Simulation summary

monoclinic HgCd3Te4 in Cm, monoclinic; HSEsol; calculated band gap: 0.89 eV; vs experimental value: Cd0.75Hg0.25Te (alloy, F-43m): optical gap 1.15 eV (film, electrodeposited as x = 0.72, annealed at 300 C with Hg loss, optical absorption)
orthorhombic cesium tin fluoride(010) surface in Pnma, orthorhombic, 6.8 Å thick film; HISS+SOC; calculated band gap: 3.94 eV
orthorhombic TaNb2Ge6 in C222, orthorhombic; rev-vdW-DF2; calculated band gap: 0.00 eV
tetragonal Nb4AlB(101) surface in P4/mcc, tetragonal, 3.9 Å thick film; HSE06; calculated band gap: 0.00 eV
monoclinic Zr2CoSi2(010) surface in C2/m, monoclinic, 3.8 Å thick film; HSE12s; calculated band gap: 0.00 eV
tetragonal Ti2ZnSn(100) surface in I4/mmm, tetragonal, 8.0 Å thick film; rVV10; calculated band gap: 0.00 eV
trigonal Rh7Pt2(0001) surface in P-31m, trigonal, 6.6 Å thick film; PBEsol; calculated band gap: 0.00 eV
RhPd, (11-20)-oriented slab, film thickness ~10 Å; HSE06; calculated band gap: 0.00 eV